crystal & space group & system & functional & remark & result \\
\hline
Si dangling bond back-bonded to three Si atoms near the interface of a Si(001)/SiO$_2$/HfO$_2$ stack & - & 0.7 Å into the Si from interface 4, the lower (001) face of Si against SiO2 & r2SCAN meta-GGA & one site in one model; a lower electronic state wasn't relaxed; the same calculation in HSE06 failed its lab check & effective correlation energy U (charge 0) 0.74 eV \\
hcp Ru(0001) / B20 PtAl(001) junction & - & listed from the bottom up, matched at 15:4 surface cells, strained by up to 1%, each crystal's close-packed rows turned from the last one's by 7° & PBEsol + Landauer transport & the same calculation in r2SCAN missed its lab check on sharp joins of pure metals; an idealized interface & specific resistance 7.81 fΩ m²; mean electron reflection probability (incident from the lower Ru) 94.3 %; mean electron reflection probability (incident from the upper PtAl) 54.7 %; Landauer conductance per area 0.09537 ×10¹⁵ S/m² \\
gas-phase ion-pair formation e⁻ + PCl2(OEt) → PCl(OEt)⁺ + Cl⁻ + e⁻ & - & - & PBE0-D3(BJ)//ωB97X-D3(BJ) & not checked against measurements & thermochemical threshold energy at 0 K 7.47 eV \\
TiPdSi & Pnma & r2SCAN structure, axes b < a < c & LAK & - & ballistic conductance per area (across the (001) plane) 0.0686 ×10¹⁵ S/m²; ballistic conductance per area (across the (100) plane) 0.0635 ×10¹⁵ S/m²; ballistic conductance per area (across the (010) plane) 0.0765 ×10¹⁵ S/m²; ballistic conductance per area (across the (110) plane) 0.0753 ×10¹⁵ S/m²; ballistic conductance per area (across the (101) plane) 0.0633 ×10¹⁵ S/m²; ballistic conductance per area (across the (011) plane) 0.0751 ×10¹⁵ S/m² \\
amorphous InGaZnO4 of low density (5.53 g/cm³) & - & Ga atom (bonded to 4 O; 3.75 Å from the defect) at interstitial H (charge +1; as a hydroxyl; nearest metals Ga at 2.4 Å, In at 2.7 Å, Ga at 2.8 Å, Zn at 2.9 Å and Ga at 2.9 Å) & HSE06 on r2SCAN geometries & such values missed their lab check; a learned potential made the glass & quadrupole coupling C_Q of ⁷¹Ga -11.2 MHz \\
non-crystalline In-Ga oxide of metal composition In:Ga = 2:1 & - & In atom (neighbours O at 2.09, 2.10, 2.16 and 2.16 Å; H at 1.91 Å; nearest metal In at 3.19 Å; 1.91 Å from the defect) at interstitial H (charge -1; as H on metal; nearest metals In at 1.9 Å, In at 1.9 Å, Ga at 2.5 Å, Ga at 2.6 Å and In at 3.2 Å) & LAK ΔSCF on r2SCAN geometries & not checked against measurements; a learned potential made the glass; usually not the lowest form at this charge; includes a lasting rearrangement of the glass; without the cell's charged background, about 0.2 eV higher per unit of positive charge & core-level In 3d binding-energy shift (relative to its element's mean in the defect-free film) 0.43 eV \\
Fe(C$_2$O$_4$)$_3$³⁻ (aq) & - & octahedral, sextet, ligand bound by 6 carboxyl O; ligand, in any protonation state: oxalate & B3LYP-D4/C-PCM with 12 explicit outer waters & - & mean bond length from Fe to the ligand's carboxyl O 2.032 Å; number of hydrogen bonds donated to the outer waters 0.00; number of hydrogen bonds accepted from the outer waters 11 \\
otherwise H-covered Si(110) & - & band of the Si-H stretch of SiH bonded to Ge and two Si (one mode per cell) at the reacting site after the step SiH2Cl2(g) → SiH2Cl* + Cl* (at two bonded surface atoms (bare Ge and bare Ge)), 1.3 nm² cell & rev-vdW-DF2 & the product may have lower forms & mean length of the stretching bonds 1.504 Å \\
one Ir atom on free-standing pristine monolayer 1H-MoS2, at 2% biaxial tension & - & - & RPBE on r2SCAN+rVV10 geometries & not checked against measurements & barrier to pass through the sheet from where it lands 2.35 eV \\
surface-bound SiH$_2$Cl on silicon-terminated TaSi$_2$(10-12) & - & - & rev-vdW-DF2 & - & shortest bond from adsorbate Si to surface Si 2.44 Å; shortest bond from adsorbate Si to surface Ta 2.61 Å; shortest bond from adsorbate H to surface Ta 1.86 Å; Si-H bond length within the adsorbate 1.76 Å; Si-Cl bond length within the adsorbate 2.08 Å \\
loss of one H atom from adsorbed CH$_3$C(C)C(CH)(CH$_3$)O to the Ru(0001) surface, leaving CH$_3$C(C)C(C)(CH$_3$)O* and H* & - & - & RPBE//rev-vdW-DF2 & - & activation barrier from the adsorbed reactant 0.32 eV \\
SiClOH_ads → SiOH_ads + Cl_ads on silicon-terminated tetragonal WSi$_2$(112) & - & - & harmonic transition-state theory on RPBE//rev-vdW-DF2 & - & log10 of the forward rate constant in s⁻¹ (200 °C) 9.0; log10 of the forward rate constant in s⁻¹ (300 °C) 9.7; log10 of the forward rate constant in s⁻¹ (400 °C) 10.1 \\
m-HfO$_2$ & - & substitutional Ir on the Hf site & DD-RSH-CAM & - & distance from the Ir atom to its nearest neighbour, O (charge 0) 1.93 Å; displacement of the Ir atom from the lattice site (charge 0) 0.22 Å; distance from the Ir atom to its nearest neighbour, O (charge -1) 1.99 Å; displacement of the Ir atom from the lattice site (charge -1) 0.29 Å; distance from the Ir atom to its nearest neighbour, O (charge -3) 1.99 Å; displacement of the Ir atom from the lattice site (charge -3) 0.94 Å \\
loss of one H atom from adsorbed CH$_3$ to the Ir(211) surface, leaving CH$_2$* and H* & - & - & RPBE//rev-vdW-DF2 & not checked against measurements & reaction energy (each species adsorbed separately) -0.40 eV \\
InP (F-43m) with 6.25% of the P atoms replaced by Bi (1.2×10²¹ cm⁻³) & - & periodic array of neutral dopants, at the undoped r2SCAN+rVV10 lattice, no spin-orbit coupling & r2SCAN meta-GGA & not checked against measurements & mean energy of the Bi p level in the valence band (above the valence band edge) -0.77 eV; bottom of the Bi p level in the valence band (above the valence band edge) -1.03 eV; top of the Bi p level in the valence band (above the valence band edge) -0.66 eV; filling of the Bi p level in the valence band 100 %; share on Bi of the Bi p level in the valence band 28 % \\
F$_2$/α-Al$_2$O$_3$(0001) (clean surface) & - & coverage 0.73 per nm², reacted: split into 2 × F (on Al), 1 F-F bond opened & r2SCAN+rVV10 & not checked against measurements; the gap nearly closes, so it's sensitive to the cell and method & reactive adsorption energy from the gas (negative if exothermic) -5.12 eV \\